DFT results

| Crystal | Symmetry | Theory | Result |
|---|---|---|---|
| LaMgIr2Si | P4/nmm | PBE | density 9.86 g/cm³; cohesive energy (E_coh) 5.58 eV per atom; N(E_F) 0.54 per eV per atom |
| K2CdZnF6 | Fm-3m | PBEsol | average volume per atom 15.0 A^3/atom |